First-principles data

SnSi2Ge3 [P1], neutral Sn interstitial, 24-atom cell, from the pure elements
functional: GGA-PBE
remark: doubtful
ΔE_f: 2.6 eV

ordered NbS₁.₅Se₀.₅ [P3m1], neutral S vacancy (site 4 of 6), vs. pure elements, 36 atoms/cell
functional: PBE+D3(BJ)
ΔE_f: 2.6 eV

HfSeTe, neutral Hf vacancy in a sheet, +4.8% in-plane biaxial strain, 36-atom supercell, referenced to the pure elements
functional: WC
remark: doubtful: it includes the strain energy of another functional's geometry
ΔE_f: 5.2 eV

BiSbSeTe2 [P-1], neutral Se vacancy, 30-atom cell, from the pure elements
functional: MACE-MPA-0+D3(BJ) (machine-learned potential)
ΔE_f: 1.9 eV

HfZrTiN3 [Imm2], neutral Zr vacancy, 30-atom cell, from the pure elements
functional: GGA-PBEsol
ΔE_f: 3.1 eV

InAlO₃ [R3c], neutral Al vacancy, vs. pure elements, 40 atoms/cell
functional: SevenNet-l3i5 (machine-learned potential)
ΔE_f: 11.1 eV

Ga₂S₂Te [I4₁md], neutral Ga vacancy, vs. pure elements, 30 atoms/cell
functional: BLYP
remark: doubtful: it includes the strain energy of another functional's geometry
ΔE_f: 2.7 eV

PtSeTe [P3m1], neutral Pt on the Te site, vs. pure elements, 27 atoms/cell
functional: GGA-PBEsol
remark: doubtful: it includes the strain energy of another functional's geometry
ΔE_f: 1.2 eV

B20 cobalt monosilicide, neutral H interstitial, supercell size: 32 atoms, chemical potential limit: Si-rich
functional: GGA-PBEsol
ΔE_f: 0.7 eV

ordered ZrS₁.₅Se₀.₅ [P3m1], neutral Se on the S site (site 3 of 3), vs. pure elements, 54 atoms/cell
functional: PET-MAD-S 1.6+D3(BJ) (machine-learned potential)
ΔE_f: 0.5 eV

SnPbSSe [R3m], neutral Pb on the S site, vs. pure elements, 28 atoms/cell
functional: GGA-PBEsol
remark: doubtful
ΔE_f: 2.5 eV

ordered W₀.₅Mo₀.₅Se₁.₅Te₀.₅ [P3m1], neutral Se vacancy (site 1 of 3), vs. pure elements, 24 atoms/cell
functional: vdW-DF2
remark: doubtful: it includes the strain energy of another functional's geometry
ΔE_f: 2.2 eV

ordered Hf₀.₅Zr₀.₅O₂ [P4̄m2], neutral Hf vacancy, vs. pure elements, 24 atoms/cell
functional: GGA-PBE
remark: doubtful: it includes the strain energy of another functional's geometry
ΔE_f: 16.2 eV

Al2PAs [R3m], neutral Al vacancy (next to 1 As and 3 P), 28-atom cell, from the pure elements
functional: SevenNet-l3i5 (machine-learned potential)
ΔE_f: 3.2 eV

cubic SrTiO3 [Pm-3m], neutral Ti-on-Sr antisite, 35-atom cell, from the pure elements
functional: DFT-LDA
remark: doubtful: the cell's symmetry or starting geometry may have kept it from a lower structure
ΔE_f: 5.4 eV

Na2FeCoF6 [C2/m], neutral Na vacancy, 30-atom cell, from the pure elements
functional: PW91
remark: doubtful: it includes the strain energy of another functional's geometry
ΔE_f: 1.9 eV

CsK3Cl4 [Pm-3m], neutral Cl vacancy (next to 6 K), 32-atom cell, from the pure elements
functional: PBE+D3
ΔE_f: 4.9 eV

ordered W₀.₅Mo₀.₅Se₂ [P6̄m2], neutral Se vacancy (next to 3 Mo), vs. pure elements, 24 atoms/cell
functional: PBE+D3(BJ)
ΔE_f: 3.2 eV

ordered MgSn₀.₅Si₀.₅N₂ [Pc], neutral N vacancy (site 1 of 4), vs. pure elements, 32 atoms/cell
functional: r²SCAN
ΔE_f: 5.1 eV

magnesium titanium trioxide, neutral Mg on the Ti site in a sheet, vs. pure elements, 30 atoms/cell
functional: r2SCAN+D3(BJ)-ATM
remark: doubtful: it includes the strain energy of another functional's geometry
ΔE_f: 7.1 eV

Zr3CN [R32], neutral Zr interstitial, 30-atom cell, from the pure elements
functional: GGA-PBE
remark: doubtful: it includes the strain energy of another functional's geometry
ΔE_f: 6.6 eV

ordered Hf₀.₅Zr₀.₅Se₂ [P3̄m1], neutral Hf on the Zr site, vs. pure elements, 24 atoms/cell
functional: rev-vdW-DF2
remark: doubtful: it includes the strain energy of another functional's geometry
ΔE_f: -0.1 eV

ordered In₀.₄Ga₀.₆Sb [Cm], neutral Ga self-interstitial, vs. pure elements, 30 atoms/cell
functional: PET-OMat-S (machine-learned potential)
ΔE_f: 1.0 eV

ScInN2 [P-3m1], neutral Sc vacancy (site 1 of 2), 36-atom cell, from the pure elements
functional: DFT-LDA
remark: doubtful: it includes the strain energy of another functional's geometry
ΔE_f: 9.6 eV